Within DD-PBE0 on HSE06 geometries, the Be_{Al}–Zn_{Al} complex in AlN (spin-3/2 center with charge +1, near-Cs symmetry) (remark: a lower, rearranged state exists; a state with opposed spins is lower; the ground state is unsure) is found to have a spin population summed over all Al atoms of 0.01 electrons, a spin population summed over all Be atoms of 0.01 electrons, a spin population summed over all N atoms of 2.87 electrons and a spin population summed over all Zn atoms of 0.10 electrons.
The Ga_{Al}–O_{i} complex in α-Al2O3 (R-3c) (+1 charge state, S = 1/2, symmetry close to C1) was studied in PBEsol on HSE06 geometries, where its spin population summed over all Al atoms equals 0.01 electrons, its spin population summed over all Ga atoms equals 0.00 electrons and its spin population summed over all O atoms equals 0.99 electrons.